Computed values

- cubic antiperovskite K3IO: DFT (PBE) calculated band gap 1.12 eV
- chalcopyrite copper gallium selenide: DFT-LDA calculated band gap 0.16 eV; vs experiment: band gap = 1.66 eV (chalcopyrite)